Calculated properties

Formula; Case; Theory; Remark; Energy required to form a Ru self-interstitial [eV]
Ru self-diffusion along the coincidence interface of Ru(0001) with bcc Ta(110); matched at 6:5 surface cells, rotated by 19.5°, Ta strained by 0.2% and -1.8%; RPBE; "the same calculation in r2SCAN missed its lab check; an idealized interface; may depend on the cell's width"; 2.59